| Crystal | System | Method | Remark | E_vac − E_VBM [eV] |
|---|---|---|---|---|
| BiSbTe3 | sheet | HSE06@PBE | doubtful | 5.29 |